orthorhombic VNb$_{2}$WC$_{4}$ [Pmm2] by MACE-MPA-0 (machine-learned potential) → shear modulus (Hill average) 117.0 GPa, Young's modulus (Hill average) 314.7 GPa
rhombohedral PtCoSi$_{4}$ [R-3m] by SevenNet-l3i5 (machine-learned potential) → shear modulus (Hill average) 29.76 GPa, Young's modulus (Hill average) 83.84 GPa, elastic constant C11 192.5 GPa, elastic constant C12 123.3 GPa, elastic constant C13 134.7 GPa, elastic constant C33 210.9 GPa
MnTi2ZrO6 [R3] by PET-OMat-S (machine-learned potential) → shear modulus (Hill average) 59.07 GPa, Young's modulus (Hill average) 159.0 GPa, elastic constant C11 268.4 GPa, elastic constant C12 149.1 GPa, elastic constant C13 124.8 GPa, elastic constant C33 224.2 GPa
orthorhombic Fe$_{2}$PdPt$_{3}$Ni$_{2}$ [Pmmm] by EAM (force field) → shear modulus (Hill average) 54.13 GPa, Young's modulus (Hill average) 149.2 GPa, Poisson's ratio (Hill average) 0.378, longitudinal speed of sound in a polycrystal 4.302 km/s, transverse speed of sound in a polycrystal 1.903 km/s, elastic Debye temperature 273.5 K
AuInO3 [C2/c] by SevenNet-0 (machine-learned potential) → shear modulus (Hill average) 32.37 GPa, Young's modulus (Hill average) 83.73 GPa, Poisson's ratio (Hill average) 0.294, longitudinal speed of sound in a polycrystal 3.631 km/s, transverse speed of sound in a polycrystal 1.962 km/s, elastic Debye temperature 269.2 K
In4Te2SeS [P3m1] by PBE+D3(BJ) → shear modulus (Hill average) 13.20 GPa, Young's modulus (Hill average) 33.84 GPa, elastic constant C11 55.82 GPa, elastic constant C12 17.72 GPa, elastic constant C13 13.87 GPa, elastic constant C33 36.26 GPa
cubic Li$_{2}$GaAlGe$_{2}$ [F-43m] by PET-OMat-S (machine-learned potential) → shear modulus (Hill average) 47.56 GPa, Young's modulus (Hill average) 113.1 GPa, highest zone-centre vibration of the computed cell 368.9 cm⁻¹, energy relative to the R3m order 0.021 meV/atom, Poisson's ratio (Hill average) 0.189, longitudinal speed of sound in a polycrystal 5.654 km/s
hexagonal WP (tungsten monophosphide) [P-6m2] by PET-OMAD-S (machine-learned potential) → shear modulus (Hill average) 124.2 GPa, Young's modulus (Hill average) 318.7 GPa, elastic constant C11 330.9 GPa, elastic constant C12 138.3 GPa, elastic constant C13 219.4 GPa, elastic constant C33 481.8 GPa